| compound | case | theory | remark | result |
|---|---|---|---|---|
| H-terminated Ge(100)-(2×1) (one H per dimer atom) | etch step (*Ge)2(*GeH)Ge(OH) + HF(g) → (*Ge)(*GeH)GeF(OH) + *GeH (HF breaking the Ge-Ge back bond), computational cell spanning 1.28 nm² in the surface plane | r²SCAN+rVV10 | this method missed its lab check on barriers | reaction barrier measured from the adsorbed initial state 1.82 eV; E(TS) − E(separated reactants) 1.14 eV; reverse barrier 1.12 eV |
| Si(111), with one OH on each top Si atom | reaction O-H* + Ti(NMe2)4 → O-Ti(NMe2)3* + HNMe2 (first ligand exchange), 1.15 nm² cell | HSE06-D3(BJ)//r²SCAN+rVV10 with a ωB97M-V cluster correction | r2SCAN+rVV10 missed its lab check on barriers; the saddle may be that of another motion | E_act, referenced to an intermediate 0.07 eV; ΔE‡ relative to separated reactants -0.72 eV; reverse activation energy relative to the adsorbed products 1.07 eV; overall barrier Eb (biggest climb from any state to a downstream state, up to and including desorption) 0.46 eV |
| otherwise adsorbate-free GaAs(110) slab with an applied in-plane strain of −3.0% | reaction H* + H* → H2(g) (recombinative desorption) at two bonded surface atoms (Ga-H and As-H), cell cross-section 1.27 nm² parallel to the surface | ωB97M-V//r²SCAN+rVV10 | r2SCAN+rVV10 missed its lab check on barriers; a higher saddle may lie on the way | activation energy barrier (Ea) 1.60 eV; reverse activation energy from the adsorbed products 1.52 eV |
| otherwise H-covered Si(001)-2×1, with its top layer of Ge | reaction GeH2C4H9* → GeH3* + CH2C(CH3)2(g) (β-hydride elimination; the group's β H atom goes to the Ge atom that bore the alkyl) at the two atoms of one dimer (Ge-GeH2C4H9 and Ge-H), 2.36 nm² cell | rev-vdW-DF2//r²SCAN+rVV10 | not checked against measurements | reaction barrier 3.13 eV; reverse activation energy relative to the adsorbed products 2.18 eV |
| β-phase Si3N4 (0001) surface functionalized with OH at 6.0 groups/nm² and NH at 6.0 groups/nm² | etch step (*N)2Si(OH)2 + H2O(g) → (*N)Si(OH)3 + *NH (H2O breaking the Si-N back bond; once the site has reacted with 1 H2O; the site also has a dative bond to *NH2), computational cell spanning 1.50 nm² in the surface plane | rev-vdW-DF2//r²SCAN+rVV10 | r2SCAN+rVV10 missed its lab check on barriers; a higher saddle may lie on the way; includes the relief of any strain from the step before; the surface is metastable, as it has a lower form | reaction barrier measured from the adsorbed initial state 1.21 eV; E(TS) − E(separated reactants) 0.48 eV |
| β-ZrF4(100) | ligand transfer F* + HCOOH → HCOO* + HF, which hands HCOO to a top Zr atom (originally bonded to 6 F), 1.54 nm² cell | rev-vdW-DF2//r²SCAN+rVV10 | r2SCAN+rVV10 missed its lab check on barriers; the saddle may be that of another motion | reaction barrier with respect to the adsorbed reactant 1.27 eV; energy of the transition state relative to the isolated reactants -0.05 eV; reverse activation energy from the adsorbed products 0.07 eV |
| hydroxylated monoclinic HfO2(-111) with 2.3 terminal and 2.3 bridging OH/nm² | reaction O-H* + Mn(EtCp)2 → O-Mn(EtCp)* + EtCpH (first ligand exchange), cell cross-section 1.31 nm² parallel to the surface | RPBE//r²SCAN+rVV10 | r2SCAN+rVV10 missed its lab check on barriers; a lower path may exist; crowded by its periodic images | activation energy with respect to the adsorbed reactant 0.72 eV; reverse activation energy from the adsorbed products 0.75 eV |
| α-quartz SiO2(0001) with 9.7 geminal silanols per nm² | etch step (*O)SiF3 + HF(g) + HF(g) → *OH + HF(g) + SiF4(g) (HF breaking the last Si-O back bond, with a second HF as the proton's relay; once the site has reacted with 1 HF), 1.44 nm² cell | HSE06-D3(BJ)//r²SCAN+rVV10 | r2SCAN+rVV10 missed its lab check on barriers; a higher saddle may lie on the way; other bonds change too; the saddle covers only a later part of the step | reaction barrier with respect to the adsorbed reactant 0.96 eV; energy of the transition state relative to the isolated reactants -0.04 eV; largest cumulative energy rise from any state to a later one on the reaction and desorption pathway 0.96 eV |
| InN(0001):H | reaction H2O(g) + H* → OH* + H2(g) (exchange with a surface group; the molecule's H atom bonds to the surface group's H atom, and the rest of the molecule stays on the surface) at a surface In atom, θ_H = 0.75 ML, cell area 1.30 nm² | rev-vdW-DF2//r²SCAN+rVV10 | not checked against measurements | activation energy with respect to the adsorbed reactant 0.62 eV; apparent activation energy (TS relative to the separated reactants) -0.34 eV; reverse activation energy from the adsorbed products 0.25 eV |
| Ti(0001) with 0.8 I/nm² on the terrace | etch step *TiI3 + *I → TiI4(g) (the Ti is an adatom, and takes I from the terrace), simulation cell with a 1.19 nm² cross-section parallel to the surface | r²SCAN+rVV10 | not checked against measurements; r2SCAN+rVV10's magnetism here may be an artefact | forward activation energy 0.43 eV; reverse activation energy from the adsorbed products 0.08 eV; largest cumulative energy rise from any state to a later one on the reaction and desorption pathway 6.74 eV |
| clean GaN(11-20) | reaction C3H8(g) → CH(CH3)2* + H* (dissociative adsorption; CH(CH3)2 goes to the Ga atom and H to the N atom) at two bonded surface atoms (bare Ga and bare N), 1.14 nm² cell | RPBE//r²SCAN+rVV10 | r2SCAN+rVV10 missed its lab check on barriers; a lower path may exist | ΔE‡ relative to the adsorbed reactants 1.70 eV; ΔE‡ relative to separated reactants 1.96 eV; reverse barrier 1.92 eV; overall Ea (max. rise from any state to a later state) 1.96 eV |
| otherwise unpassivated AlSb(110) surface | reaction AsH2C(CH3)3(g) + CH3* → AsHC(CH3)3* + CH4(g) (exchange with a surface group; the molecule's H atom bonds to the surface group's C atom, and the rest of the molecule stays on the surface) at a surface Al atom, neighbouring Sb atom carrying H, lateral cell area 1.61 nm² | HSE06-D3(BJ)//r²SCAN+rVV10 | not checked against measurements | activation energy with respect to the adsorbed reactant 1.28 eV; apparent activation energy (TS relative to the separated reactants) -0.25 eV; reverse activation energy from the adsorbed products 1.06 eV |
| F-terminated bixbyite Y2O3(111) (3.1 F nm⁻²) | ligand transfer F* + Si(CH3)4 → CH3* + SiF(CH3)3, which hands CH3 to a top Y atom (originally bonded to 3 O and 3 F), simulation cell with a 1.94 nm² cross-section parallel to the surface | r²SCAN+rVV10 | this method missed its lab check on barriers; the reagent may bind far more strongly at the surface's O | reaction barrier with respect to the adsorbed reactant 2.85 eV; largest cumulative energy rise from any state to a later one on the reaction and desorption pathway 2.85 eV |
| unpassivated Nb(110) surface | reaction CoCp(CO)2 → Co(C5H5)(CO)* + CO* (dissociative adsorption), cell cross-section 1.23 nm² parallel to the surface | RPBE//r²SCAN+rVV10 | r2SCAN+rVV10 missed its lab check on barriers; a higher saddle may lie on the way | activation energy with respect to the adsorbed reactant 0.44 eV; apparent activation energy (TS relative to the separated reactants) -2.74 eV; reverse barrier 0.33 eV |
| hydroxylated anatase TiO2(001), OH_t density = 4.7 nm⁻² (t = terminal) | reaction OH* + tBuOH → OtBu* + H2O (surface group's replacement), cell cross-section 1.28 nm² parallel to the surface | rev-vdW-DF2//r²SCAN+rVV10 | not checked against measurements | activation energy with respect to the adsorbed reactant 0.46 eV; apparent activation energy (TS relative to the separated reactants) -0.42 eV; reverse activation energy from the adsorbed products 0.15 eV; max(Ej − Ei) over all states i and later states j of the reaction path, including the desorbed state 0.52 eV |
| amorphous organosilicate dielectric (SiCOH) averaging 0.33 methyl groups per silicon atom (simulated as Si30C10O55H30) | reaction Si-CH3 + CH3OH → Si-OCH3 + CH4 of one molecule with one Si-CH3 bond, at the bond giving the lowest saddle point located | PBE0-D3(BJ) on r²SCAN+rVV10 geometries | barely checked against measurements; the glass is a bond-switching model; probably about 0.2 eV too low, to judge by coupled cluster on molecules | transition-state energy above the molecule's lowest state beside the bond 1.84 eV |